DFT results

## G-phase MnAl₁₂, zinc on the manganese site, 1 in 4
mBEEF results
remark: doubtful: it includes the strain energy of another functional's geometry
ΔE_sub: 2.13 eV

## Ba₂F₅ (No. 72), selenium on the fluorine site (site 2 of 3), 1 in 20
vdW-DF results
remark: doubtful: it includes the strain energy of another functional's geometry
ΔE_sub: -0.75 eV

## A15 V₃Pd, silver on the vanadium site, 1 in 24
BEEF-vdW results
remark: doubtful: it includes the strain energy of another functional's geometry
ΔE_sub: 1.10 eV

## Y₄SnPTe₂ (No. 10), selenium on the tellurium site (site 1 of 2), 1 in 8
HSE06 results
ΔE_sub: -0.45 eV

## Ga5Al2P3As4 (P1), Ge substituting for Al (next to 4 As), 1 in 4
PBEsol results
remark: doubtful
ΔE_sub: 1.58 eV

## Na2Ge3P3 (P-1), Mg substituting for Na (12-fold site), 1 in 8
LDA results
remark: doubtful: it includes the strain energy of another functional's geometry
ΔE_sub: 1.00 eV

## ScTiNi₄Al₂ (No. 123), cadmium on the aluminum site (14-fold site), 1 in 8
SevenNet-0 (machine-learned potential) results
ΔE_sub: 0.94 eV

## V₅CAs₃ (No. 193), manganese on the vanadium site (8-fold site), 1 in 20
PET-OMat-S (machine-learned potential) results
ΔE_sub: 0.42 eV